{"formula": "interstitial H in amorphous InGaZnO4 (cooled at 270 K/ps)", "case": "charge 0, with H bonded to Zn at 1.83 Å, Ga at 2.04 Å, and 2.30 Å from the nearest O", "xc": "r²SCAN", "remark": "a learned potential made the glass", "Bader charge of the hydrogen atom [e]": -0.13}